Computed values

Task: estimate the r2SCAN+U result for Ni3O4 in Cmmm (for T = 300 K).
Answer: median free path ℓ of the phonons that carry heat 59 nm, median group speed of heat-conducting phonon modes 3.8 km/s and median relaxation time of heat-carrying phonons 14 ps

Q: What does r2SCAN+rVV10 give for BaIn2Te2Se2 in Cccm (at 300 K)?
A: The median free path ℓ of the phonons that carry heat is 26 nm, the median group speed of heat-conducting phonon modes is 1.5 km/s and the median relaxation time of heat-carrying phonons is 18 ps.

Q: What does r²SCAN give for La2Hf2O5S2 in I4/mmm (for T = 600 K)?
A: The median free path ℓ of the phonons that carry heat is 27 nm, the median group speed of heat-conducting phonon modes is 2.6 km/s and the median relaxation time of heat-carrying phonons is 9.2 ps.

Q: What does r2SCAN+rVV10 give for In7AlP8 in F-43m (for T = 600 K)?
A: The median free path ℓ of the phonons that carry heat is 190 nm, the median group speed of heat-conducting phonon modes is 2.3 km/s and the median relaxation time of heat-carrying phonons is 72 ps.